Calculated properties

We ran HSE on the Σ31 (651)[-111] symmetric tilt grain boundary in diamond-cubic Si (remark: from thin grains and few k-points, so it can be tenths of an eV off; may depend on the cell's size) and found that its theoretical band gap is 1.40 eV, its highest occupied level relative to the bulk valence band maximum is -0.03 eV and its lowest empty level relative to the bulk conduction band minimum is 0.23 eV. We ran r²SCAN on an ordered alloy with Si on 1 of 8 N sites in GaN in P63mc (wurtzite structure, neutral Ga8N7Si cell of symmetry P3m1, in tension along [0001], other stresses relaxed) (remark: on a k-mesh that may miss the band edges) and found that its theoretical band gap (from the highest filled to the lowest empty level, so zero if the guest adds carriers, at 0% tensile strain) is 0.00 eV, its theoretical band gap (from the highest filled to the lowest empty level, so zero if the guest adds carriers, at 1% tensile strain) is 0.00 eV, its theoretical band gap (from the highest filled to the lowest empty level, so zero if the guest adds carriers, at 2.5% tensile strain) is 0.00 eV, its theoretical band gap (from the highest filled to the lowest empty level, so zero if the guest adds carriers, at 5% tensile strain) is 0.00 eV, its theoretical band gap (from the highest filled to the lowest empty level, so zero if the guest adds carriers, at 7.5% tensile strain) is 0.00 eV and its theoretical band gap (from the highest filled to the lowest empty level, so zero if the guest adds carriers, at 8.8% tensile strain) is 0.00 eV. When a periodically ordered alloy containing 1 In_Al per 8 Al lattice sites in aluminium nitride in P63mc (hexagonal wurtzite, P3m1-symmetric Al7InN8 cell with no net charge, shear deformation in the (10-10)[-12-10] system, otherwise stress-free) is calculated with HSE06 on r2SCAN geometries (remark: on a coarse k-mesh that may miss the band edges), the band gap (from the highest filled to the lowest empty level, so zero if the guest adds carriers, at r2SCAN's highest stress) is 3.74 eV. When cleavage on the (010) plane of HfO2 in P21/c (baddeleyite structure, axes a < b < c, β = 100°, cut between atomic planes 0.08 Å apart, with O outermost on both sides) is calculated with r²SCAN (remark: on a k-mesh that may miss the band edges), the theoretical band gap (at a rigid opening of 0.15 Å) is 4.49 eV, the theoretical band gap (at a rigid opening of 0.3 Å) is 4.28 eV, the theoretical band gap (at a rigid opening of 0.45 Å) is 4.01 eV, the theoretical band gap (at a rigid opening of 0.55 Å) is 3.82 eV, the theoretical band gap (at a rigid opening of 0.6 Å) is 3.74 eV and the theoretical band gap (at a rigid opening of 0.8 Å) is 3.46 eV. We ran HSE06 on r2SCAN geometries on a periodically ordered alloy containing 1 Al_Ga per 8 Ga lattice sites in gallium monoarsenide in F-43m (charge-neutral Ga7AlAs8 cell with F-43m symmetry, under [111] uniaxial tensile stress, remaining stresses zero) (remark: on a coarse k-mesh that may miss the band edges) and found that its band gap (from the highest filled to the lowest empty level, so zero if the guest adds carriers, at r2SCAN's highest stress) is 0.24 eV. We ran HSE06 on r2SCAN geometries on Al2O3 in R-3c (corundum-type structure, in biaxial tension in (0001), equal strains in the plane, free along its normal) (remark: past the first instability in r2SCAN; on a coarse k-mesh that may miss the band edges) and found that its band gap (at r2SCAN's highest stress) is 3.15 eV. We ran HSE on the Σ59 (7-13)[11-2] symmetric tilt grain boundary in rock-salt MgO (remark: from thin grains and few k-points, so it can be tenths of an eV off; the two grains' band edges are offset, which narrows the gap) and found that its theoretical band gap is 4.87 eV, its highest occupied level relative to the bulk valence band maximum is 0.05 eV and its lowest empty level relative to the bulk conduction band minimum is -1.43 eV. When the Σ3 (22-1)/(001) asymmetric tilt boundary with a [1-10] tilt axis in diamond-structured C is calculated with HSE (remark: from thin grains and few k-points, so it can be tenths of an eV off; the two grains' band edges are offset, which narrows the gap; a lower structure may exist), the theoretical band gap is 2.52 eV, the highest occupied level relative to the bulk valence band maximum is -0.01 eV and the lowest empty level relative to the bulk conduction band minimum is -2.73 eV. When the Σ43 (335)[1-10] symmetric tilt grain boundary in diamond-cubic Ge is calculated with r²SCAN (remark: from thin grains and few k-points, so it can be tenths of an eV off; may depend on the cell's size), the theoretical band gap is 0.46 eV.